Calculated properties

r²SCAN+D3(BJ) predicts that a C atom occupying an As lattice site in As2 Cu3 Fr3 (R-3m) (site fraction 1/8) has a net spin magnetisation per cell of 1 μ_B and a maximum spin magnetic moment on a single atom of 0.258 μ_B.